DFT results

Cu atom dissolved interstitially in amorphous In2O3, charge +2, mean over cells' lowest sites
functional: r2SCAN
remark: a learned potential made the glass
Bader charge of Cu: 1.10 e
total spin moment of the cell: 1 Bohr magnetons

adsorbate-free Cu (100) facet, surface Cu atom (bonded to 8 Cu, and to Mo of the adsorbate; level with the adsorbate-free surface's top heavy atom) beside reacted MoO2Cl2 (split into ClMoO2 (on Cu) and Cl (on Cu)), coverage 0.99 per nm²
functional: r²SCAN on r²SCAN+rVV10 geometries
remark: other products may be lower
ground-state Bader charge of Cu: -0.17 e
Bader charge on core-ionised Cu, counting the hole's positive charge: 0.31 e

Cu atom dissolved interstitially in amorphous Si2N2O, charge +2, mean over cells' lowest sites
functional: r2SCAN
remark: a learned potential made the glass; the guest binds to a flaw of the glass in some cells
Bader charge of Cu: 1.00 e
total spin moment of the cell: 1 Bohr magnetons

Mo2N (I41/amd), copper diffusing by the vacancy mechanism, on Mo's site, paired with a vacancy of Mo
functional: r2SCAN
Q_Bader(Cu), lowest-energy state: 0.20 e
magnetic moment of Cu in the lowest-energy state: 0.0 Bohr magnetons
defect-induced volume change upon relaxation, lowest-energy state: -3.7 Å^3
shortest Cu-N distance in the lowest-energy state: 2.22 angstrom
shortest Cu-Mo distance in the lowest-energy state: 2.67 angstrom